With r2SCAN, we obtain for ScMn3Si (C2/m) a formation energy from the elements of -0.28 eV/atom.

With r2SCAN, we obtain for LiMgGaAlPbBi (P3) a formation energy from the elements of -0.19 eV/atom.